## ordered Cd0.2Hg0.8Se0.4Te0.6 [C2/m, #12], at 1.5 GPa
DFT (LDA) results
density of states within about 0.2 eV of the Fermi energy: 0.486 states/eV per atom

## VNb2Si2C5 [P3m1, #156]
DFT-PBEsol results
density of states within about 0.2 eV of the Fermi energy: 0.527 states/eV per atom

## Fe2Pt2PdNi2 [C2/m, #12]
DFT-r2SCAN results
density of states within about 0.2 eV of the Fermi energy: 0.745 states/eV per atom
near-EF spin polarization: -66.27 %
largest on-site spin moment: 3.153 μB

## MgAuAs [P63/mmc, #194]
DFT-PBEsol results
remark: doubtful
density of states within about 0.2 eV of the Fermi energy: 0.237 states/eV per atom

## Mn2Au3 [I4/mmm, #139]
WC results
density of states within about 0.2 eV of the Fermi energy: 0.442 states/eV per atom
near-EF spin polarization: -27.17 %
largest on-site spin moment: 3.904 μB

## Rh4AgCu [Amm2, #38], fixed Co4AgCu cell
r2SCAN+rVV10 results
density of states within about 0.2 eV of the Fermi energy: 1.359 states/eV per atom

## RbAmO2F2 [R-3m, #166], +1.5% (11-20) biaxial strain
DFT-PBEsol results
remark: doubtful
density of states within about 0.2 eV of the Fermi energy: 0.932 states/eV per atom
near-EF spin polarization: 100 %

## ordered CdSe0.5Te0.5 [Pmmn, #59]
r2SCAN+rVV10 results
density of states within about 0.2 eV of the Fermi energy: 0.218 states/eV per atom

## HfPtSe2Te2 [P3m1, #156], fixed TiPtSe2Te2 cell
HSE06+D3(BJ) results
density of states within about 0.2 eV of the Fermi energy: 0.078 states/eV per atom

## Ni3Ag2CuSn2 [Pm]
DFT-r2SCAN results
density of states within about 0.2 eV of the Fermi energy: 0.497 states/eV per atom

## Pt3Ni [P4/mmm, #123], +1.6% strain along the [001] axis, no transverse cell relaxation
vdW-DF-C09 results
density of states within about 0.2 eV of the Fermi energy: 1.627 states/eV per atom
⟨vF⟩: 3.108 10⁵ m/s
near-EF spin polarization: -23.28 %
largest on-site spin moment: 0.707 μB

## TaPt3 [Fm-3m]
DFT-HSE06 results
density of states within about 0.2 eV of the Fermi energy: 0.674 states/eV per atom
⟨vF⟩: 5.207 10⁵ m/s
elastic stiffness coefficient c11: 157.6 GPa
elastic stiffness coefficient c12: 329.2 GPa
elastic stiffness coefficient c44: 149.5 GPa

## Li8Si [I4/mmm, #139]
DFT-PBEsol results
remark: doubtful: the k-mesh, or the interpolation on it, may be too coarse
density of states within about 0.2 eV of the Fermi energy: 0.318 states/eV per atom

## Cu2RhAl3 [P4/mmm]
DFT (LDA) results
density of states within about 0.2 eV of the Fermi energy: 0.350 states/eV per atom

## CoNiCu5 [Cm, #8]
DFT-HSE06 results
density of states within about 0.2 eV of the Fermi energy: 0.317 states/eV per atom
near-EF spin polarization: -10.05 %
largest on-site spin moment: 2.167 μB

## Sc5Pt4Sn [P4/mmm, #123]
SCAN results
density of states within about 0.2 eV of the Fermi energy: 0.526 states/eV per atom